Computed values

Compound	Space group	Functional	Formation energy per atom [eV per atom]
CuTiS2	P2/m	r²SCAN+rVV10	-1.12
KTc4O8	C2/m	DFT (r2SCAN)	-1.67
Y2Cu3	Cmce	DFT (r2SCAN)	-0.19
Cd<sub>3</sub>S<sub>2</sub>Se	#43	r²SCAN+rVV10	-0.76
LuMoO<sub>4</sub>	#15	r²SCAN+U	-2.88
Al<sub>2</sub>Au<sub>2</sub>Zr	#23	DFT (r2SCAN)	-0.48
Cl<sub>14</sub>Cs<sub>20</sub>P<sub>6</sub>Te	#147	DFT (r2SCAN)	-1.72
Al<sub>2</sub>BaGe	#63	DFT (r2SCAN)	-0.34